Calculated properties

BaPtInSn2 (Imm2, no. 44), -1.6% equibiaxial strain in (001)
functional: HSE06
theoretical E_gap: 0.00 eV

Pb9Te2Se (C2/m, no. 12)
functional: r²SCAN
mass density: 9.319 g/cc
average nearest-neighbour interatomic distance: 3.099 Å
unit-cell edge length a: 7.348 Å
cell parameter along the b axis: 12.46 Å
unit cell dimension c: 8.838 Å
β angle of the conventional unit cell: 104.5 °

B7NP6 (I-4m2, no. 119)
functional: PET-OMat-S (machine-learned potential)
min. optical phonon freq. at Γ (imag. as negative): 34.05 1/cm

InS (F-43m, no. 216)
functional: LDA
near-Fermi-level density of states (DOS, window half-width ≈ 0.2 eV): 0.598 states/eV per atom
mean Fermi speed: 4.535 10⁵ m/s

SnN2 (Pa-3, no. 205)
functional: PET-OMAD-S (machine-learned potential)
remark: without LO-TO splitting
highest-frequency Γ mode without LO–TO splitting: 871 1/cm

ordered ZnS0.5Se0.5 (I-42d, no. 122), -1% equibiaxial strain in (110)
functional: PBEsol
E_strain: 1.723 meV/atom
mean in-plane stress (negative in compression): -1.338 GPa

Ti2Pd2NiCuZn2 (P-4m2, no. 115)
functional: LDA
remark: doubtful: it includes the strain energy of another functional's geometry
enthalpy of formation: -0.42 eV per atom

Ca6Pd2SbAu3 (Immm, no. 71)
functional: AM05
remark: doubtful: it includes the strain energy of another functional's geometry
excess enthalpy over a mechanical mixture of Fm-3m Ca2PdAu and Fm-3m Ca2SbAu: 20.80 meV/atom

ordered Ge0.5Si0.5O2 (Cmmm, no. 65), +2% equibiaxial strain in (001)
functional: GAM
E_strain: 5.996 meV/atom
mean in-plane stress (negative in compression): 5.577 GPa

ZnAl3 (Cmmm, no. 65)
functional: HSE06
near-Fermi-level density of states (DOS, window half-width ≈ 0.2 eV): 0.306 states/eV per atom
mean Fermi speed: 12.53 10⁵ m/s

ScIn2Al (I-4m2, no. 119)
functional: AM05
atomic volume: 20.8 Å3/atom

LaN2 (C2/c, no. 15)
functional: SevenNet-0 (machine-learned potential)
atomic volume: 14.7 Å3/atom